MS1 predicts that the (110) face of tetragonal Ag3Cu (No. 123) (d_slab = 8.0 Å) (remark: doubtful: it includes the strain energy of another functional's geometry) has a surface energy of 1.04 J/m2.
DFT-r2SCAN predicts that Fr2LuAgBr6 (I4/mmm) has a lattice constant a of 7.933 Å and a lattice constant c of 11.22 Å.
BLYP predicts that rhombohedral LaPdGaAl (No. 160) (remark: doubtful: it includes the strain energy of another functional's geometry) has an energy of formation of -0.68 eV/atom.
PET-OMat-S (machine-learned potential) predicts that orthorhombic BaVNiAsP (No. 20) has a shear modulus (Hill average) of 31.17 GPa, a Young's modulus (Hill average) of 80.47 GPa, a highest zone-centre vibration of the computed cell of 368.1 cm⁻¹, an energy of mixing from BaVNiP2 and BaVNiAs2 in the I-4m2 structure of 3.391 meV/atom, a Poisson's ratio (Hill average) of 0.291 and a longitudinal speed of sound in a polycrystal of 4.299 km/s.
DFT-r2SCAN predicts that Zr at the Ti position in monoclinic TiWAl6 (No. 12) (1-in-6 replacement) has a lattice constant a of 9.236 Å, a lattice constant b of 3.793 Å, a lattice constant c of 7.635 Å, a mean distance from the doped site to its 12 nearest neighbours of 2.823 Å and a change in volume per atom of 0.931 %.
DFT-r2SCAN predicts that the (001) face of monoclinic Ti8ZnSb2 (No. 12) (d_slab = 19.1 Å) has a surface energy of 1.51 J/m2.
DD-RSH-CAM gives a neutral S vacancy (site 2 of 8) in MgHg4Zn3S8 (P3m1) (48-atom cell) a calculated widest gap near the Fermi level of 1.480 eV and a calculated gap between filled and empty levels of 1.480 eV.
DFT-HSE06 gives the (311) face of fluorite-type PtAl2 (d_slab = 14.2 Å) a work function of 4.35 eV.
PBEsol+DMFT predicts that the (10-11) surface of Co3Al4 (R-3m) (3.4 Å film) has a largest lasting moment of a d shell in the paramagnet of 0.642 μB, a largest instantaneous moment of a d shell of 1.417 μB and a mass enhancement of the quasiparticles of 2.338.
HSE06+D3(BJ) gives neutral Se on the S site (site 5 of 6) in trigonal HfSn3S6Se2 (No. 156) (36-atom supercell, elemental reference states) (remark: doubtful: it includes the strain energy of another functional's geometry) a defect formation energy of 0.43 eV.
DFT-HSE06 gives Sn substituting for Ge in Sc4GeN3 (P63/mmc) (16.7% Sn) a density of states within about 0.4 eV of the Fermi level of 0.160 states/eV per atom.
DFT-HSE06 gives the (101) surface of SrNi2Ge2 (I4/mmm) (15.3 Å film) a work function of 4.26 eV.
rVV10 gives a sheet of AgCrO3F (C2/m) (2 layers) an electron affinity of 6.21 eV.
r2SCAN+rVV10 predicts that the (11-20) face of rhombohedral Sc4PtNi3 (No. 166) (d_slab = 4.5 Å) (remark: doubtful: it includes the strain energy of another functional's geometry) has a surface energy of 1.54 J/m2.
GAM gives the (010) face of monoclinic ScNbO4 (No. 15) (d_slab = 10.5 Å) (remark: doubtful: the cells may differ in a second way, such as a distortion that only some of them made, so their differences needn't come from the stated change) an ionization energy of 6.46 eV.
HSE03 gives monoclinic Y8FeGa2 (No. 12) a density of states within about 0.4 eV of the Fermi level of 0.724 states/eV per atom.
DFT-HSE06 predicts that the (010) surface of K2PtSb2 (Cmcm) (14.5 Å film) has a surface energy of 0.19 J/m2.
SCAN+rVV10 gives La at the Y position in tetragonal YPd5Te (No. 123) (1-in-4 replacement) a density of states within about 0.4 eV of the Fermi level of 0.348 states/eV per atom.
SCAN+rVV10 gives the (100) face of tetragonal In2GaTe3 (No. 139) (d_slab = 8.6 Å) (remark: doubtful: it includes the strain energy of another functional's geometry) a surface energy of 0.31 J/m2.
DFT-HSE06 predicts that rhombohedral ordered Mg0.25Cd0.75Te0.25Se0.75 (No. 160) has an elastic Debye temperature of 191.3 K.
DFT (LDA) gives Hf at the Sr position in orthorhombic BaSr2Pd (No. 63) (1-in-12 replacement) a density of states within about 0.4 eV of the Fermi level of 0.772 states/eV per atom.
DFT-r2SCAN gives the (100) face of tetragonal Ag5F4Br (No. 87) (d_slab = 3.9 Å) an ionization energy of 5.60 eV.
DFT-r2SCAN predicts that the (11-20) face of rhombohedral La5As4Bi (No. 166) (d_slab = 4.4 Å) has a mean distance to the nearest neighbour of 2.893 Å, a distance between the film's outermost nuclei of 2.868 Å and a shortest distance between two atoms of 2.853 Å.
DFT-PBEsol gives a (010)-oriented slab of Au6Ag5Sn (~9 Å thick ({11-20} of the parent hexagonal lattice), outermost Ag replaced by Pd) a mean distance to the nearest neighbour of 2.741 Å, a height between the outermost atoms of 6.932 Å and a distance from a replaced site to the nearest atom of the rest of the film of 2.652 Å.
DFT-PBEsol gives Cs2GeF2Br4 (I4/mmm) a volume of 31.5 Å³/atom.
DFT-PBEsol gives monoclinic Nb4W3Mo4 (No. 12) (remark: without LO-TO splitting) a top optical phonon of 254 cm-1.
DFT-r2SCAN predicts that monoclinic CrP4 (No. 15) has a density of states within about 0.4 eV of the Fermi level of 0.225 states/eV per atom.
DFT-PBEsol predicts that tetragonal SrRhNiGa2 (No. 119) has an energy of formation of -0.53 eV/atom.
DFT-r2SCAN predicts that orthorhombic BaPb4Te4S (No. 71) has an energy of formation of -0.84 eV/atom.
r2SCAN+rVV10 gives rhombohedral RhPd4 (No. 166) a density of states within about 0.2 eV of the Fermi level of 1.833 states/eV per atom.
PET-OMat-S+D3(BJ) (machine-learned potential) predicts that triclinic CuAg3Zn2Si2S8 (No. 1) has a volume of 19.7 Å³/atom.
DFT-r2SCAN gives the (110) face of orthorhombic Co3Cu4 (No. 44) (d_slab = 10.1 Å) a net moment of 0.80 μB/atom.